Simulation summary

| Formula | Space group | Theory | Remark | Result | experiment |
|---|---|---|---|---|---|
| Cs3HoEr2S6 | C2/m | r²SCAN+rVV10 shifted to the HSE06 gap | - | refractive index n for 589 nm light polarised normal to (001) 2.23; na(589 nm) 2.30; index of refraction along b at a wavelength of 589 nm 2.30 | - |
| Pd2Ag8Au | C2/m | r2SCAN meta-GGA | - | absorption cross section per unit volume of a small sphere in water from 400 to 700 nm 31 μm²/μm³; absorption cross section per unit volume of a small sphere in water from 700 to 1350 nm 3.4 μm²/μm³ | - |
| Ti3Pd4P4 | Pm | r2SCAN meta-GGA | - | lightness in the CIE L*a*b* color space 77; colour parameter a* 0.00; CIE b* 3; chroma C* 3 | - |
| Mg3Ru3Ge2Si | P-62m | r2SCAN meta-GGA | - | optical reflectivity R at 450 nm 47 %; optical reflectivity R at 550 nm 47 %; optical reflectivity R at 633 nm 47 %; optical reflectivity R at 650 nm 47 % | - |
| Ba3Al(BO3)3 | R-3 | r2SCAN meta-GGA | - | bulk/shear modulus ratio 1.95; P-wave velocity VP 5.74 km/s; transverse speed of sound 3.17 km/s; vm 3.53 km/s; Debye temperature (ΘD) 448 K; κL,min 1.2 W m⁻¹ K⁻¹ | - |
| Li3(NH3)12AsSe4 | I-43m | r²SCAN+rVV10 | - | volumetric mass density 1.90 g/cm3 | - |
| AuSn2Se | R-3m | r²SCAN+rVV10 | - | N(EF) 0.42 per eV per atom | - |
| InGa2NpI6 | R3 | r²SCAN+U | - | energy above the convex hull 85 meV per atom; volumetric mass density 4.73 g/cm3 | - |
| Cs3PuBr6 | P21/c | r²SCAN+U | - | volume per atom 45 A^3/atom | - |
| CaAu3Al7 | R-3c | r2SCAN meta-GGA | metallic, and in good metals electrons carry most of the heat | bulk/shear modulus ratio 2.07; P-wave velocity VP 4.93 km/s; transverse speed of sound 2.67 km/s; vm 2.98 km/s; Debye temperature (ΘD) 338 K; κL,min 0.83 W m⁻¹ K⁻¹ | - |
| Li2NiSi3 | P63/mmc | r2SCAN meta-GGA | - | ρλ along the worst axis 34.2 ×10⁻¹⁶ Ω m² | - |
| K2ScIO6 | R-3m | r2SCAN meta-GGA | - | electron occupation of the 3p subshell per potassium atom 6.0; normalized first moment of the occupied K 3p projected density of states about the VBM -11.60 eV; electron occupation of the 3d subshell per scandium atom 1.2; normalized first moment of the occupied Sc 3d projected density of states about the VBM -3.15 eV; electron occupation of the 5p subshell per iodine atom 1.4; normalized first moment of the occupied I 5p projected density of states about the VBM -6.30 eV | - |
| Tl3P11 | Cm | HSE06 hybrid DFT | - | computed VBM–CBM gap 0.8 eV | - |
| K2UO2F4 | C2/m | r²SCAN shifted to the HSE06 gap+SOC | - | principal refractive index at 589 nm (axis inclined 43° to c) 1.52; index of refraction along b at a wavelength of 589 nm 1.55; n (λ = 589 nm, E at 46° to a) 1.69 | - |
| ullmannite-type PdSbS | - | r2SCAN meta-GGA | - | Vzz at the Sb nucleus 23.6 ×10²¹ V/m²; η of the EFG at Sb 0.00; Sb quadrupolar coupling constant CQ (absolute value) 310 MHz; highest zero-field quadrupole resonance frequency of the Sb nuclei 93.0 MHz; Vzz at the S nucleus 5.15 ×10²¹ V/m²; η of the EFG at S 0.00 | - |
| RbCaLaCl6 | P-31c | r²SCAN+rVV10 | - | formation enthalpy -2.7 eV per atom | - |
| C11H14BrKN4O2Pt | C2/m | r²SCAN+rVV10 | - | electron occupation of the 2p subshell per oxygen atom 4.8; normalized first moment of the occupied O 2p projected density of states about the VBM -3.09 eV; electron occupation of the 2p subshell per nitrogen atom 3.0; normalized first moment of the occupied N 2p projected density of states about the VBM -6.53 eV; electron occupation of the 1s subshell per hydrogen atom 0.7; normalized first moment of the occupied H 1s projected density of states about the VBM -6.54 eV | - |
| CaBiO(PO4) | P-1 | r2SCAN meta-GGA | - | elastic tensor component C45 25.1 GPa; elastic tensor component C46 6.6 GPa; elastic tensor component C56 8.3 GPa | - |
| Na2YTiS4 | P2/m | r2SCAN meta-GGA | - | average Na Bader charge 0.86 e; average Y Bader charge 2.01 e; average Ti Bader charge 1.74 e; average S Bader charge -1.37 e | - |
| La2Pt6GaSi | Pmmn | r2SCAN meta-GGA | - | Vzz at the La nucleus 1.33 ×10²¹ V/m²; η of the EFG at La 0.53; La quadrupolar coupling constant CQ (absolute value) 6.64 MHz; highest zero-field quadrupole resonance frequency of the La nuclei 1.38 MHz; Vzz at the Ga nucleus -6.38 ×10²¹ V/m²; η of the EFG at Ga 0.10 | - |
| Zr4TiIn5 | P4/mmm | r2SCAN meta-GGA | - | volume scaling exponent of the magnetic moment 1.71; incompressibility K 98.2 GPa | - |
| Ag6ZnSb | P-1 | r2SCAN meta-GGA | - | ħω_p 5.05 eV; Fermi-surface rms average of vF 8.44 ×10⁵ m/s; λ × ρ0 17.5 ×10⁻¹⁶ Ω m²; smallest intraband plasma frequency 4.20 eV; largest intraband plasma frequency 5.75 eV; best-axis ρλ 13.7 ×10⁻¹⁶ Ω m² | - |
| Hf2Ti | Pnma | r2SCAN meta-GGA | - | unscreened Drude ħω_p 2.03 eV; unscreened plasma energy (minimum over polarisation directions) 1.94 eV; lowest plasmon frequency 16.43 eV; plasmonic figure of merit −ε′/ε″ at 633 nm 0.02; total solar absorptance of an opaque surface 39 %; luminous transmittance T_lum for a 10 nm thin film 17 % | - |
| LaAlF6 | R-3m | r2SCAN meta-GGA | - | electron density-of-states effective mass 35 m₀; conduction band effective density of states Nc at 300 K 5.3e+21 cm⁻³; energy distance from the lowest conduction band to the next 0.00 eV; mh* 2.5 m₀; mh* (DOS) 3.2 m₀; hole effective density of states (Nv) at 300 K 1.4e+20 cm⁻³ | - |
| Ti2NiPdCu2Al2 | P-4m2 | r2SCAN meta-GGA | - | electron occupation of the 3d subshell per titanium atom 3.0; centre of gravity of the occupied Ti 3d states with respect to the Fermi energy -2.14 eV; electron occupation of the 3d subshell per nickel atom 8.8; centre of gravity of the occupied Ni 3d states with respect to the Fermi energy -2.22 eV; electron occupation of the 4d subshell per palladium atom 9.2; centre of gravity of the occupied Pd 4d states with respect to the Fermi energy -4.13 eV | - |
| Pd5AlI2 | I4/mmm | r²SCAN+rVV10 | - | 4d-projected local density of states at the Fermi level per eV per palladium atom 0.34; 3p-projected local density of states at the Fermi level per eV per aluminum atom 0.084; 5p-projected local density of states at the Fermi level per eV per iodine atom 0.38 | - |
| C19H11NO3 | P-1 | r²SCAN+SOC | - | spin splitting of the valence band 0.00 meV; valence-band spin-splitting coefficient α 0.00 eV Å; magnitude of the conduction-band spin splitting 0.00 meV; linear spin-splitting coefficient of the conduction band 0.00 eV Å | - |
| RuGa2 | Fddd | r2SCAN meta-GGA | - | electronic band gap at the r2SCAN level without SOC 0.27 eV | band gap 0.42 eV |
| Zn2PaBr8 | C2/m | r²SCAN+rVV10 | - | normalized first moment of the occupied Br 4p projected density of states about the VBM -3.49 eV | - |
| Zn2Ga3Al4 | C2/m | r2SCAN meta-GGA | - | Vzz at the Zn nucleus -0.71 ×10²¹ V/m²; η of the EFG at Zn 0.80; Zn quadrupolar coupling constant CQ (absolute value) 2.10 MHz; highest zero-field quadrupole resonance frequency of the Zn nuclei 0.575 MHz | - |
| Au7Zn2Al2 | Imm2 | r2SCAN meta-GGA | - | average interband dielectric loss factor ε″ over the 800–2500 nm band 53 | - |
| C5H13KN2O9P2 | P-1 | r²SCAN+rVV10 | - | elastic tensor component C45 1.4 GPa; elastic tensor component C46 -1.7 GPa; elastic tensor component C56 -5.0 GPa | - |